First-principles data

According to r²SCAN, a neutral O interstitial in Sr2Pd3InGe4 in P-4m2 (30-atom cell) has a DOS near E_F (about ±0.4 eV) of 0.380 states/eV per atom.
According to r2SCAN+SOC, aluminum on the germanium site (AlGe) in Co₃SrGe₂ in P6/mmm (site fraction 1/12) has a DOS near E_F (about ±0.4 eV) of 0.814 states/eV per atom.
According to r²SCAN, Mn₂Pd₃Co₄ in C2/m has a DOS near E_F (about ±0.4 eV) of 0.640 states/eV per atom, a near-E_F spin polarization of -57.44 % and a maximum spin magnetic moment on a single atom of 3.741 Bohr magnetons.
According to PBEsol, the neutral germanium vacancy (VGe) in Ta₅BGe₃ in P6₃/mcm (simulation box of 36 atoms) has a DOS near E_F (about ±0.4 eV) of 0.419 states/eV per atom.
According to MVS, neutral interstitial oxygen (Oᵢ) in ZnRu₂Cr in P4/mmm (simulation box of 32 atoms) has a DOS near E_F (about ±0.4 eV) of 0.843 states/eV per atom.
At the rVV10 level, Ni substituting for Cu in Pd2CuAs in Fm-3m (1 in 8) shows a DOS near E_F (about ±0.4 eV) of 0.493 states/eV per atom.
According to HSE06, Sr substituting for Y in YAg2Si2 in I4/mmm (1 in 5) has a DOS near E_F (about ±0.4 eV) of 0.197 states/eV per atom.
According to MGGAC, niobium on the zirconium site (Nb(Zr)) in WV₃Zr₂ in R3̄m (dopant: Nb, 12.5%) has a DOS near E_F (about ±0.4 eV) of 1.362 states/eV per atom.
At the r²SCAN level, N substituting for O in MnRhAsO in P4/nmm (1 in 8) shows a DOS near E_F (about ±0.4 eV) of 0.238 states/eV per atom, a cell spin magnetic moment of 0.003 Bohr magnetons and a maximum spin magnetic moment on a single atom of 3.992 Bohr magnetons.
At the HSE06 level, gallium on the cadmium site (GaCd) in B1 cadmium oxide (site fraction 1/16) shows a DOS near E_F (about ±0.4 eV) of 0.034 states/eV per atom.
According to WC, Pd₅Ti₃ in P4/mmm has a DOS near E_F (about ±0.4 eV) of 0.769 states/eV per atom.
According to HSE06, a neutral Sr-on-Zn antisite (4-fold site) in Sr2Zn3SnGe4 in P-4m2 (30-atom cell) has a DOS near E_F (about ±0.4 eV) of 0.208 states/eV per atom.
At the PBEsol level, the neutral gallium vacancy (Vac(Ga)) (next to 2 Ga and 10 V) in Ga₃V₅ in I4̄m2 (simulation box of 32 atoms) shows a DOS near E_F (about ±0.4 eV) of 0.847 states/eV per atom.
At the HSE06 level, zirconium on the tin site (ZrSn) in NiAs-type SnIr (dopant: Zr, 12.5%) shows a DOS near E_F (about ±0.4 eV) of 0.349 states/eV per atom.
At the r2SCAN-L level, Ag₄Ta in I4/m shows a DOS near E_F (about ±0.4 eV) of 0.725 states/eV per atom.
According to r²SCAN, La8As3PSe4 in C2 has a DOS near E_F (about ±0.4 eV) of 0.410 states/eV per atom and an E_mix (ref. La₂AsSe and La₂PSe, both C2/c) of 0.479 meV per atom.
At the r2SCAN+D3(BJ) level, MoHfAs in P31m shows a DOS near E_F (about ±0.4 eV) of 0.394 states/eV per atom.
According to HISS, La₅Si₃O in Fmmm has a DOS near E_F (about ±0.4 eV) of 0.629 states/eV per atom.
At the HSE06 level, gallium on the aluminum site (GaAl) in AlCuCr in P4/nmm (site fraction 1/8) shows a DOS near E_F (about ±0.4 eV) of 0.263 states/eV per atom.
According to r²SCAN, Cd₃ZnPt₄La₃ in Cm has a DOS near E_F (about ±0.4 eV) of 0.515 states/eV per atom and an E_mix (ref. La₃Pt₄Zn₄ and La₃Pt₄Cd₄, both Immm) of 4.155 meV per atom.
According to HSE06, Sn substituting for Ga in La2Ni3Ga2 in P21/m (1 in 8) has a DOS near E_F (about ±0.4 eV) of 0.491 states/eV per atom.
At the PBEsol level, the neutral germanium vacancy (VGe) (next to 3 Ge, 5 Mo and 2 Si) in Mo₃Ge₄Si₂ in C2/m (simulation box of 27 atoms) shows a DOS near E_F (about ±0.4 eV) of 0.411 states/eV per atom.
At the N12 level, Pd substituting for Au in L12 AuCu3 in Pm-3m (1 in 8) shows a DOS near E_F (about ±0.4 eV) of 0.261 states/eV per atom.
According to GAM, ZnAgCu₅O₈ in Immm has a DOS near E_F (about ±0.4 eV) of 0.526 states/eV per atom.